DFT results

PBE+D3 gives orthorhombic KAgAlF₅ (Pmmm, No. 47) (sheared by +1.12% between the [001] and [100] axes) an electron band mass of 0.68 m0.
PBE+D3 predicts that monoclinic CsH₂SbO₄ (P2₁, No. 4) ((001) biaxial strain, ε = -1.5%) has an electron band mass of 0.63 m0.
DFT-PBEsol gives Cd5HgSTe5 (Cm) (remark: doubtful: the gap is so narrow that the bands may be inverted) an electron band mass of 0.04 m0.
DFT (LDA) predicts that MgZnO2 (P3m1) has an electron band mass of 0.27 m0.
DFT-PBE gives orthorhombic Rb₂PtS₂ (Immm, No. 71) (uniaxially strained by -2.4% along [100]) an electron band mass of 0.69 m0.
DFT-r2SCAN gives cubic Na₂O (Pn-3m, No. 224) an electron band mass of 0.31 m0.
DFT-PBEsol predicts that cubic NaCu₃HfSe₄ (P-43m, No. 215) has an electron band mass of 0.26 m0.
DFT-PBEsol predicts that YGaAl2N4 (P-42m) (+1% uniaxial strain along [001]) has an electron band mass of 0.23 m0.
optB86b-vdW gives rhombohedral NaNbO₃ (R3c, No. 161) (uniaxially strained by +0.75% along [0001]) an electron band mass of 1.08 m0.
DFT-PBEsol predicts that tetragonal Pb₂TiSnO₆ (P4mm, No. 99) (remark: doubtful) has an electron band mass of 0.76 m0.
DFT-PBE gives orthorhombic ordered Sn₀.₁Si₀.₄Ge₀.₅ (Imm2, No. 44) (sheared by +1.5% between the [001] and [100] axes) (remark: doubtful: the gap is so narrow that the bands may be inverted) an electron band mass of 0.13 m0.
DFT-PBEsol predicts that rhombohedral Al₄C₃ (+4.5% equibiaxial strain in (0001), other strain components zero) has an electron band mass of 0.30 m0.
DFT (LDA) gives tetragonal BaSnTi₂O₆ (P4/mmm, No. 123) (remark: doubtful) an electron band mass of 0.60 m0.
DFT-PBEsol predicts that hexagonal Si₃As₃N (P6₃/m, No. 176) (remark: doubtful: the gap is so narrow that the bands may be inverted) has an electron band mass of 0.29 m0.
GLLB-SC gives A-type Y₂O₃ (P-3m1, No. 164) (pressure: 10 GPa) an electron band mass of 0.91 m0.
TPSS gives anti-Ruddlesden–Popper Ca4As2O (I4/mmm) (-1% uniaxial strain along [001]) an electron band mass of 0.27 m0.